Calculated properties

r2SCAN+rVV10 run on Ba2BiSbO6 [R-3] finished: ΔHf = -2.32 eV/atom
r2SCAN+rVV10 run on AlZnSbTe [R3m, rhombohedral] finished: ΔHf = -0.38 eV/atom
r²SCAN run on PtHoAs [P63/mmc, hexagonal] finished: ΔHf = -1.38 eV/atom
HSE run on ordered W0.5Mo0.5O3 [Amm2, orthorhombic] finished: ΔHf = -2.00 eV/atom
r²SCAN run on Nb5C2 [C2/c, monoclinic] finished: ΔHf = -0.42 eV/atom
HSE06+D3 run on SbSiTe3 [R-3, rhombohedral] finished: ΔHf = -0.12 eV/atom
r²SCAN run on Ti16Al48B [Fm-3m], no spin finished: ΔHf = -0.35 eV/atom
r²SCAN run on Sn6CoGd2 [Cmmm, orthorhombic] finished: ΔHf = -0.40 eV/atom
r²SCAN run on InCdLi2 [F-43m, cubic] finished: ΔHf = -0.35 eV/atom
r2SCANh run on SnBi8Si7O28 [Cm, monoclinic] finished: ΔHf = -2.12 eV/atom
HSE06+D3 run on Sn2Sb2Te4S [P-3m1, trigonal] finished: ΔHf = -0.23 eV/atom
r²SCAN run on ScTi9N9 [P-1] finished: ΔHf = -1.90 eV/atom
r2SCAN+rVV10 run on galena (PbS) [Fm-3m] finished: ΔHf = -0.67 eV/atom; vs lab value: formation enthalpy -100.4 kJ/mol (298 K)
r²SCAN run on NiZrGe2 [Cmcm, orthorhombic] finished: ΔHf = -0.48 eV/atom
r2SCAN+rVV10 run on Pd5Se8 [F-43m, cubic] finished: ΔHf = -0.29 eV/atom
r²SCAN run on Pt2Co [I41/amd, tetragonal] finished: ΔHf = -0.13 eV/atom